{"compound": "Ni4SiO7", "space_group": "P63", "method": "PBE+U", "ΔE_f [eV atom⁻¹]": -1.62}